Calculated properties

The etch step (*O)Si(OH)3 + H2O(g) → *OH + Si(OH)4(g) (H2O breaking the last Si-O back bond; once the site has reacted with 2 H2O) on amorphous SiO<sub>2</sub> with a surface OH density of 4.1 nm⁻² (at the Si atom initially coordinated to four O atoms at 1.61, 1.61, 1.63 and 1.65 Å, breaking the 1.63 Å bond, 1.45 nm² supercell) was studied in r2SCAN+rVV10 (remark: one patch of a glass that a learned potential made; one site of one small amorphous model; the surface is metastable, as it has a lower form), where its calculated electronic band gap of the thin slab prior to the step, with surface states included equals 6.22 eV and its calculated post-step slab gap (thin slab, incl. surface states, free of gaseous products) equals 6.15 eV.

Within CCSD(T)//PBE0-D3(BJ), the gas-phase reaction Sc(N(CH3)2)3 → Sc(N(CH3)2)2(CH3N) + CH3 (remark: not checked against measurements) is found to have a 298 K enthalpy of reaction of 337.7 kJ mol⁻¹.

Within HSE06 on r2SCAN+rVV10 geometries, wurtzite GaN with La on 4.17% of the cation sites (stress-free, one quasi-random Ga46La2N48 cell, lowest unconstrained path found for polarization reversal in 48 formula units) is found to have a calculated VBM–CBM gap (at the transition state) of 2.9 eV.

Within ωB97M-V/SMD//B3LYP-D4, the third intermediate in the aqueous cleavage of the Ge-O bond of GeF3-OSiH3 (a cluster model of SiGe's oxide) by F⁻ (3 further explicit waters, etchant at 1 mol/L, associative path; at this point: adduct) is found to have a Wiberg index of the scissile Ge–O bond to the leaving group of 0.37, a central Ge atomic charge (IAO) of 1.84 e and an IAO charge q(O) of the leaving atom of -0.84 e.